First-principles data

Crystal, System, Functional, Remark, Result
"Sn-doped In2O3 (Ia-3, 9.5×10²⁰ cm⁻³, 3.12% of In sites substituted)", "periodic array of neutral dopants, site beside 6 O, at the undoped r2SCAN lattice, site symmetry -3, no spin-orbit coupling", TASK on r2SCAN geometries, "not checked against measurements; another form is close in energy, and other methods may prefer it", Fermi level above the conduction band edge 1.105 eV
an isolated pair of neutral Mo atoms, lowest electronic state found, scalar-relativistic r2SCAN, -, highest occupied orbital energy (0.3 Å apart) -3.15 eV; highest occupied orbital energy (0.35 Å apart) -3.21 eV; highest occupied orbital energy (0.4 Å apart) -3.09 eV; highest occupied orbital energy (0.45 Å apart) -3.08 eV; highest occupied orbital energy (0.5 Å apart) -3.11 eV; highest occupied orbital energy (0.6 Å apart) -2.88 eV
gaseous Y(NH2)⁺, "doublet, cation of: amidoyttrium", ωB97X-D3(BJ), -, Y-N distance 2.017 Å
short-circuited Ru(0001)/Hf0.5Zr0.5O2(111)/Ru(0001) capacitor with a polar Pca2_1 film, "6 cation planes thick, ordered alloy, hcp Ru strained to fit the film, abrupt single-domain model, polarization counted from cubic fluorite, with 1/2 N added for each outermost cation at its top interface, polarized away from the top interface", LDA on r2SCAN+rVV10 geometries, not checked against measurements; includes any change in the interface's reconstruction, "energy change from the stoichiometric interface (relative to N2 at 0 K, uncorrected) -0.77 eV per N added"